{"compound": "zinc-blende InP", "space_group": "F-43m, #216", "system": "(N_{P} + V_{In}) complex, charge -2, spin 1/2, about Cs symmetry, nucleus: In with 4 P at 2.55 to 2.58 Å, 2.56 Å from the atom with the most spin, mean of 2 alike", "method": "HSE", "remark": "the isotropic part lacks core polarization", "A_iso(¹¹⁵In) [MHz]": -90.8, "¹¹⁵In dipolar hyperfine coupling T (A∥ = A_iso + 2T) [MHz]": -2.46}
{"compound": "cubic In2O3", "system": "Mo_{In} center, charge +2, spin 1/2, on the In site with 6 O at a mean 2.19 Å, about C2 symmetry, nucleus: In with 6 O at 2.16 to 2.31 Å, 3.82 Å from the atom with the most spin, mean of 2 alike", "method": "DD-PBE0 on HSE06 geometries", "remark": "rough, as it's sensitive to the k-mesh; the isotropic part lacks core polarization", "A_iso(¹¹⁵In) [MHz]": 8.61, "¹¹⁵In dipolar hyperfine coupling T (A∥ = A_iso + 2T) [MHz]": 0.66}